First-principles data

IrRu2Hf3 in P4/mmm / hybrid DFT (HSE06) / theoretical E_g 0.00 eV
NbMoVS6 in Cm / r²SCAN-L / theoretical E_g 0.00 eV
BeCd4Se2S3 in C2 / N12-SX / theoretical E_g 2.33 eV
(110)-oriented Al3Sc5 surface in P4/mmm, 8.8 Å film / DFT-PBEsol / theoretical E_g 0.00 eV